| Compound | Symmetry | Case | Functional | Result |
|---|---|---|---|---|
| Bi3W2SbO12 | P1 | temperature: 900, doping: 19 | a constant relaxation time in r2SCAN | thermoelectric power from the band structure alone for 10¹⁹ electrons/cm³ at 900 K -512 uV/K; thermoelectric power from the band structure alone for 10¹⁹ holes/cm³ at 900 K 544 uV/K |
| ordered MgSe0.2S0.8 | R-3m | temperature: 900, bands: hse06, doping: 19 | Boltzmann transport at a constant relaxation time (r2SCAN's bands fitted to HSE06's, with spin-orbit coupling) | thermoelectric power from the band structure alone for 10¹⁹ electrons/cm³ at 900 K -393 uV/K; electron inertial (conductivity) effective mass at 900 K for n = 10¹⁹ cm⁻³ 0.36 m0; n-type complexity factor N_v*K* at 900 K and n = 10¹⁹ cm⁻³ 2.8; power factor S²σ at optimal electron doping at 900 K for a relaxation time of 10 fs 34.8 μW/(cm K²); maximum n-type power factor along the best axis at 900 K (τ = 10 fs) 37.6 μW/(cm K²); peak σS² along the most favorable axis relative to σS² along the least favorable axis at equal n-type doping (900 K) 1.3 |